{"formula": "ordered LaI1.5Cl1.5", "sg": "P-6, no. 174", "case": "gap: HSE06, wavelength: 589, thickness: 500", "xc": "r2SCAN with independent particles and HSE06's gap, where absorption reaches 1 per μm", "photon energy at which the absorption coefficient reaches 1 μm⁻¹ [eV]": 3.95}
{"formula": "NbNi3", "sg": "Pmmn, no. 59", "case": "(021) face, spin polarization neglected", "xc": "r²SCAN", "E_surf [J/m^2]": 2.56}
{"formula": "BCdRh3", "sg": "Pm-3m, no. 221", "xc": "r2SCAN, at 300 K with vibrations", "V(300 K) from r2SCAN with phonon contributions [Å³/atom]": 14.01}
{"formula": "Nb4SiTe4", "sg": "Pbam, no. 55", "xc": "r²SCAN", "average volume per atom [Å³/atom]": 28.0}
{"formula": "Ag5Ba2Hg", "sg": "Cmcm, no. 63", "xc": "r2SCAN+rVV10", "compression modulus [GPa]": 49}
{"formula": "Ag3GaSc4", "sg": "Im-3m, no. 229", "xc": "r²SCAN", "average volume per atom [Å³/atom]": 19.7}
{"formula": "InNi3", "sg": "Pm-3m, no. 221", "xc": "r²SCAN", "net magnetic moment μ [μB/atom]": 0.23}
{"formula": "Dy2Tl", "sg": "Pmmn, no. 59", "xc": "r2SCAN, with independent particles", "optical constant k of the film at 365 nm": 2.30, "Re(ñ) of the film at 365 nm": 2.60}
{"formula": "O6Pt3Zn", "sg": "Cmmm, no. 65", "xc": "r2SCAN+rVV10, from the elastic constants", "polycrystalline longitudinal sound velocity [km/s]": 5.34, "polycrystalline transverse sound velocity [km/s]": 2.46, "elastic Debye temperature [K]": 364}
{"formula": "Sr3Zn2Bi4", "sg": "C2/m", "xc": "r²SCAN", "plasma frequency anisotropy ω_p,mid/ω_p,max along the principal axes": 0.79, "solar absorptance of a flat surface [%]": 60, "light transmittance τ_v of a layer of thickness 10 nm under daylight illumination [%]": 26, "Q_LSP (−ε′/ε″) at 633 nm": 0.00, "R(633 nm) [%]": 43, "difference in reflectivity between polarization directions at a wavelength of 633 nm [points]": 11}
{"formula": "V4O5(PO4)2", "sg": "P1", "xc": "r2SCAN+U", "average volume per atom [Å³/atom]": 10.6}
{"formula": "GaHo3O6", "sg": "Cmc21, no. 36", "xc": "r2SCANh", "high-frequency relative permittivity": 3.72, "minimum optical phonon frequency at q = 0 [cm⁻¹]": 77, "max. Gamma-point phonon frequency (incl. LO/TO splitting) [cm⁻¹]": 704}
{"formula": "μ-Co7Nb6", "xc": "r²SCAN", "shear modulus [GPa]": 80, "elastic modulus (E) [GPa]": 213}
{"formula": "dilithium chromate", "sg": "Pmn21, no. 31", "xc": "r²SCAN", "net magnetic moment μ [μB/atom]": 0.00}
{"formula": "AgSnTe2", "sg": "P4/mmm, no. 123", "case": "(100) face", "xc": "r2SCAN+rVV10", "vacuum work function [eV]": 4.78}
{"formula": "Cr2Ra3S6", "sg": "R-3c, no. 167", "xc": "r²SCAN", "net magnetic moment μ [μB/atom]": 0.00}